* Cm2SnS5 (Pbam): r²SCAN Cm-site μ_spin magnitude (incl. SO coupling) 6.53 μ_B
* Pt2FeGa (P4/mmm): r²SCAN unsigned on-site spin magnetic moment (Fe, w/ SOC) 3.18 μ_B